First-principles data

Zr2TiSnS8 (C2/m), +2.4% biaxial strain in the (100) plane, other dimensions held
functional: PBE
average nearest-neighbour interatomic distance: 2.528 Å
smallest first-neighbour distance of titanium: 2.475 Å
largest Ti–ligand distance in the first coordination shell: 2.479 Å

ZrTaNbVC4 (R3m, No. 160)
functional: PET-OMat-S (machine-learned potential)
stiffness matrix element C44: 195.2 GPa

Ta3Nb3Pb2 (R32, No. 155)
functional: LAK
calculated E_gap: 0.00 eV

TaNbSe3 (P21/m), -1.5% uniaxial strain along [010]
functional: PET-OMAD-S (machine-learned potential)
cell volume per atom: 19.4 Å³ per atom

La2ZnTiO6 (Fm-3m, No. 225)
functional: SevenNet-l3i5 (machine-learned potential)
lowest optical phonon frequency at Γ (imaginary shown as negative): -245.1 cm-1

NaBrF2 (R-3m), on the lattice of NaIF2
functional: GW (G0W0 from PBE)
calculated minimum direct energy gap: 7.123 eV

Hf3Nb5C2N6 (Amm2, No. 38), biaxially strained by +2% in the (001) plane, cell otherwise fixed
functional: r2SCAN
electronic DOS in a window of about ±0.4 eV centered on the Fermi energy: 0.324 states/eV per atom
elastic strain energy: 18.14 meV per atom
average in-plane normal stress (+ tensile, − compressive): 12.59 GPa

Ge2Ti2Te5 (P-3m1, No. 164)
functional: rev-vdW-DF2
electronic DOS in a window of about ±0.2 eV centered on the Fermi energy: 0.734 states/eV per atom

CsCl-type RuSi (Pm-3m, No. 221), biaxially strained by +3% in the (110) plane
functional: PET-MAD-S 1.6 (machine-learned potential)
elastic strain energy: 26.69 meV per atom
average in-plane normal stress (+ tensile, − compressive): 10.86 GPa

L12 NbCo3, P = 7.5 GPa
functional: PET-OMAD-S (machine-learned potential)
cell volume per atom: 11.2 Å³ per atom

IrPdGeSi (Pmn21)
functional: LDA
remark: doubtful: it includes the strain energy of another functional's geometry
formation energy per atom: -0.57 eV per atom

CrC (P-6m2, No. 187), lattice fixed to that of WC
functional: PBEsol
stiffness matrix element C13: 7.79 GPa
stiffness matrix element C33: 348.0 GPa
stiffness matrix element C44: 120.9 GPa
maximum spin magnetic moment on a single atom: 0.000 Bohr magnetons
direction-averaged Drude plasma frequency: 3.194 eV
unscreened plasma energy in the basal plane: 2.848 eV